Formula & Space group & Theory & Calculated band gap [eV] \\
\hline
orthorhombic Ag2CdSnSe4 & Pmn2_1 & r2SCAN & 0.2 \\